Computed values

Compound & Space group & System & Functional & Remark & Result \\
\hline
amorphous In-Ga mixed oxide with a molar In-to-Ga ratio of 1:2 & - & O atom (neighbours Ga at 1.87 Å (which has 5 O), Ga at 1.87 Å (3 O), Ga at 1.88 Å (4 O); 2.77 Å from the defect) at an O vacancy holding one H (charge 0; as H on metal; the missing O was bonded to 2 In and 2 Ga; nearest metals Ga at 1.8 Å, In at 2.0 Å, In at 2.3 Å, Ga at 2.5 Å and Ga at 3.7 Å) & HSE06 on r2SCAN geometries & not checked against measurements; a learned potential made the glass; it may ionize in a larger cell; this form is never the stable one in HSE06 & one-third of the trace of the ¹⁷O hyperfine tensor -89.0 MHz; smallest-magnitude principal value of the ¹⁷O hyperfine tensor -79.0 MHz; ¹⁷O HFC tensor principal value of intermediate magnitude -80.0 MHz; ¹⁷O hyperfine coupling A_zz (largest-magnitude principal value) -108 MHz \\
otherwise clean AlN(10-10) & - & reaction C2H5* + H* → C2H6(g) (recombinative desorption) at two top atoms that face each other across a trough (Al-C2H5 and N-H), 1.23 nm² cell & r2SCAN+rVV10 & - & outward dipole moment change Δμ per cell after the reaction step, relative to the surface before it, excluding any gas-phase product 0.07 e Å \\
corundum (alumina) & - & complex of a Zn-for-Al substitution and a Ge-for-Al substitution, charge -1, spin 1/2, about C3 symmetry, nucleus: Al with 6 O at 1.85 to 2.00 Å, 3.56 Å from the atom with the most spin, mean of 3 alike & r2SCAN on HSE06 geometries & this charge is never the stable one & ²⁷Al quadrupolar coupling constant -3.80 MHz; N↑ − N↓ in the atom's Voronoi cell 0.002 electrons \\
reaction of BBr2OH with H2O to form BBr(OH)2 and HBr in the gas phase & - & - & transition-state theory with Eckart tunneling on PBE0-D3(BJ)//ωB97X-D3(BJ) & the same calculation in ωB97M-V missed its lab check on rates & log10 of the bimolecular rate constant in cm³/(molecule·s) at 100 °C (high-pressure limit) -16.9; log10 of the bimolecular rate constant in cm³/(molecule·s) at 200 °C (high-pressure limit) -16.3; log10 of the bimolecular rate constant in cm³/(molecule·s) at 300 °C (high-pressure limit) -15.8; log10 of the bimolecular rate constant in cm³/(molecule·s) at 400 °C (high-pressure limit) -15.4 \\
bare hexagonal La2O3(0001) surface & - & surface O atom (bonded to 4 La; 0.7 Å below the adsorbate-free surface's top heavy atom) beside intact adsorbed aniline, coverage 0.83 per nm² & HSE06 ΔSCF on r2SCAN+rVV10 geometries & its lab check passed, but had no case like this; a little less sure, as it converged slowly & O 1s binding energy (referenced to the vacuum level of the adsorbate-free surface, calibrated to one measured line) 532.93 eV \\
the aqueous equilibrium [Ag(C2H8N2)(H2O)2]⁺ + C2H8N2 ⇌ [Ag(C2H8N2)2]⁺ + 2 H2O & - & ligand, in any protonation state: ethylenediamine & PBE0-D3(BJ)/SMD//B3LYP-D4 with 12 explicit outer waters & the same calculation in ωB97M-V/SMD missed its lab check; the method's mean absolute error on like measurements is 3.3 log units; a structure keeps a stray imaginary mode & binding constant expressed as log10 K at 25 °C 5.3 \\
interstitial oxygen close to the interface of Al2O3 with the (0001) face of 4H-SiC & - & 5.2 Å into the amorphous Al2O3 from interface 2, the C face, (000-1), of 4H-SiC against Al2O3, bonded to 2 Al at charge 0, bonded to 3 Al at charge -2, Fermi level at the VBM of 4H-SiC, against O2 molecules & HISS & one site in one model; not checked against measurements & formation energy for a defect charge of -1 1.80 eV \\
aluminum fluoride & - & PKA on the F sublattice, α-AlF3 structure, bonded to 2 Al, 176-atom cell at 0 K, kicked along [0.76 0.24 -1 0.91], 28° from pointing at a bonded neighbour, on a line that passes 0.7 Å from the F atom 5.0 Å ahead, one trajectory after a recoil of 46.9 eV & r2SCAN molecular dynamics & - & potential energy relative to the perfect crystal at 3.1 fs 6.99 eV; potential energy relative to the perfect crystal at 4.15 fs 13.24 eV; potential energy relative to the perfect crystal at 6.46 fs 17.32 eV; potential energy relative to the perfect crystal at 9.32 fs 18.23 eV; potential energy relative to the perfect crystal at 13.88 fs 20.76 eV; potential energy relative to the perfect crystal at 20.44 fs 19.52 eV \\
zero-bias MIM junction of FE HfO2(001) (Pca2_1) with Au(111) on both sides & - & 8 cation planes thick, fcc Au strained to fit the film, abrupt single-domain model, polarization counted from cubic fluorite & RPBE on r2SCAN+rVV10 geometries & the same calculation in r2SCAN+rVV10 missed its lab check; an electrode reconstructed; includes any change in the interface's bonding & n-type Schottky barrier for P away from the electrode relative to P toward it -0.13 eV \\
initially clean Rh(100) after adsorption of 0.9 Cl atoms per nm² & - & reaction 1/2 Cl2(g) → Cl(surface), 1.15 nm² cell & rev-vdW-DF2//r2SCAN+rVV10 & r2SCAN+rVV10 missed its lab check & coverage-averaged reaction energy, 0 → this coverage -2.40 eV \\
HfSiO4 & I41/amd & interstitial Pt, in the lowest form on its migration path & GGA-PBEsol & not checked against measurements & minimum principal component of the elastic dipole tensor for q = 0 (positive = expansive) 10.5 eV; middle principal value of the elastic dipole tensor P_ij at q = 0 (positive = expands the crystal) 16.2 eV; largest principal value of the elastic dipole tensor in charge state 0 (positive for lattice expansion) 20.3 eV \\
gaseous Zr(OMe)4(OMe2) & - & name: (dimethyl ether)tetramethoxozirconium & r2SCAN-D4//ωB97X-D3(BJ) & not checked against measurements & vertical ionisation energy (VIE) 8.21 eV; adiabatic ionization energy 7.83 eV; AEA (anion consists of loosely bound fragments) 1.27 eV; VDE of the anionic complex of weakly interacting fragments 2.82 eV \\
decomposition of surface-bound CH3CH2I to surface-bound C2H5 and I on Mo(110) with 10.7 coadsorbed CO per nm² & - & 1.12 nm² cell & r2SCAN+rVV10//rev-vdW-DF2 & not checked against measurements & Δ_rE for separately adsorbed species -1.45 eV \\
amorphous InGaZnO4 of low density (5.53 g/cm³) & - & O atom (of a hydroxyl; neighbours Ga at 2.03 Å (which has 5 O), In at 2.08 Å (4 O); H at 0.981 Å; 0.98 Å from the defect) at interstitial H (charge +1; as a hydroxyl; nearest metals Ga at 2.4 Å, In at 2.7 Å, Ga at 2.8 Å, Zn at 2.9 Å and In at 3.5 Å) & LAK with a full core hole on r2SCAN geometries & such values missed their lab check; a learned potential made the glass & O K-edge onset energy relative to that of the same atom in the defect-free cell 1.86 eV; O K-edge XAS centroid shift vs. the same atom in the defect-free structure 0.99 eV \\
InP(110) at zero adsorbate coverage & - & etch step CH2F2(g) → CH2F (on 1 P) + F (on 1 In) (CH2F2 breaking its C-F bond), 1.47 nm² cell & RPBE//r2SCAN+rVV10 & not checked against measurements & energy barrier from the adsorbed state 1.07 eV; E_TS − E_separated reactants 1.12 eV; activation energy of the reverse reaction 1.68 eV; overall activation barrier (maximum energy increase from any state to a subsequent one) 1.12 eV \\
fragmentation Hf(CH2)(CH3)(a) → Hf(CH3)(a) + CH2(a) on (210)-oriented HfSi with silicon termination (axis convention b < c < a) & - & - & harmonic transition-state theory on rev-vdW-DF2 & this method missed its lab check on barriers & base-10 logarithm of the forward reaction rate constant in s⁻¹ at 200 °C -0.4; base-10 logarithm of the forward reaction rate constant in s⁻¹ at 300 °C 1.9; base-10 logarithm of the forward reaction rate constant in s⁻¹ at 400 °C 3.5; log10 of the reverse rate constant in s⁻¹ at 300 °C, per site at unit coverages 6.0 \\
amorphous Hf2Si2O5N2 & - & reaction Si-O + HCl → Si-Cl + H-O of one molecule with one Si-O bond, at one 1.61 Å bond picked for a low transition state, with the attacked Si bonded to 3 O and 1 N, and the leaving O to 2 Si at an angle of 176° to the bond & rev-vdW-DF2 on r2SCAN+rVV10 geometries & not checked against measurements; a learned potential made the glass; the search is unsure in glasses with a metal & reactant complex energy with respect to the isolated molecule and the empty glass 0.28 eV \\
short-circuited TiN(111)/HfO2(001)/TiN(111) capacitor with a polar Pca2_1 film and Ti-terminated electrodes & - & 8 cation planes thick, rock-salt TiN strained to fit the film, abrupt single-domain model, polarization counted from cubic fluorite, with 1/2 O removed and 1/2 N added for each outermost cation at its top interface & RPBE on r2SCAN+rVV10 geometries & not checked against measurements & energy per unit area for upward polarization relative to downward 0.04 J/m2 \\
amorphous Ga-Zn oxide (Ga:Zn = 5:1) & - & Ga atom (bonded to 4 O at 1.80 to 1.89 Å) (the highest in coupling of 3 such), defect-free, quenched sample 7 & r2SCAN with semicore states & such values missed their lab check; a learned potential made the glass & ⁷¹Ga quadrupolar coupling constant C_Q 32.0 MHz \\
C_Hf defect near the interface between amorphous HfO2 and the amorphous InGaZn4O7 beneath it & - & 1.2 Å into the amorphous HfO2 from interface 1, at a site bonded to 5 O & r²SCAN & one site in one model; includes a wider rearrangement of the stack; involves a charge at which the stack's own anions bond to each other; the same calculation in HSE06 missed its lab check & thermodynamic charge-state transition energy (+2/0) measured from the valence band top of amorphous InGaZn4O7 0.66 eV \\
silicon-I & - & complex of a substitutional Te impurity and a substitutional Al impurity, charge 0, spin 1/2, about C3v symmetry, nucleus: Si with 4 Si at 2.36 Å, 4.26 Å from the atom with the most spin, mean of 3 alike & r2SCAN on HSE06 geometries & the cell is far too small for this state; rough, as it's sensitive to the k-mesh; the isotropic part lacks core polarization & isotropic part of the ²⁹Si hyperfine tensor -13.2 MHz; ²⁹Si anisotropic hyperfine parameter b (with A∥ = a + 2b) 0.10 MHz \\
Ti2AlN & P63/mmc & Ta-for-Al substitution & r²SCAN & - & Bader charge on Ta -1.22 e; local magnetic moment on Ta 0 μB; relaxation volume 2.4 Å^3; nearest Ta–Ti separation 2.83 Å; nearest Ta–Al separation 2.95 Å \\
gas-phase oxidative addition of PH3 to PtCl2(CO) to form PtH(PH2)Cl2(CO) & - & - & ωB97X-D3(BJ) & - & Hirshfeld charge of Pt in the first reactant 0.41 e; R_P–H (reacting bond in reactant 2) 1.42 Å; P-H Mayer BO (reacting bond, reactant 2) 0.98; Hirshfeld (stockholder) charge of phosphorus in the second reactant 0.02 e \\
Sc-substituted polar orthorhombic HfO2 with Sc on 6.25% of cation sites and 1.56% of the O sites vacant to compensate it & - & (111) film at 0% biaxial strain, one quasi-random Hf30Sc2O63 cell, uniform polarization reversal through the tetragonal structure & HSE06 on r2SCAN+rVV10 geometries & - & calculated energy band gap (at the transition state) 5.68 eV \\